1. RbGeOF (space group Pna2<sub>1</sub>): HSE06 calculated least direct gap 4.20 eV, calculated band gap with spin-orbit coupling 4.20 eV, density 3.41 g/cm³, energy above competing phases 66 meV/atom
2. Zr<sub>2</sub>GeO<sub>6</sub> (space group I4<sub>1</sub>/a): r²SCAN formation energy -3.10 eV/atom
3. potassium copper arsenide KCu<sub>4</sub>As<sub>2</sub> (space group R-3m): r²SCAN formation energy -0.23 eV/atom
4. scandium tungsten boride ScW<sub>3</sub>B<sub>4</sub> (space group Amm2): r²SCAN density 12.44 g/cm³, energy above competing phases 80 meV/atom, cohesive energy 7.09 eV/atom, states at Fermi level 0.30 per eV per atom